{"formula": "single Mn atom on freestanding pristine monolayer 1H-MoTe₂", "xc": "HSE06+rVV10 on r2SCAN+rVV10 geometries", "remark": "not checked against measurements", "activation energy for penetration of the sheet from its lowest-energy site [eV]": 2.26}
{"formula": "aqueous cleavage of the Ti-N bond of Ti(NH2)3-NHTi(NH2)3 (a cluster model of a nitrogen-rich nitride of Ti) by H2O2 (keeping its O-O bond)", "case": "3 additional explicit waters, etchant concentration 1 mol/L, via initial coordination of the entering group to the metal", "xc": "ωB97M-V/SMD//B3LYP-D4", "remark": "this method missed its lab check; another path, with a much lower barrier, may be taken instead; the metal has fewer neighbors than in many solids, so may react far more easily than its film; the metal may hold too few waters; ωB97M-V's barriers on metals are below measured ones; forms with a further bridge, which can be much lower, were left out", "gas-phase electronic component of the free-energy barrier at 25 °C [kJ mol⁻¹]": -22.5, "continuum solvation component of the Gibbs free energy barrier at 25 °C [kJ mol⁻¹]": 55.4, "zero-point energy contribution to the Gibbs free energy of activation at 25 °C [kJ mol⁻¹]": 0.4, "thermal enthalpy contribution to ΔG‡ at 25 °C [kJ mol⁻¹]": -2.2, "-TΔS term in the Gibbs free energy barrier at 25 °C [kJ mol⁻¹]": 5.2}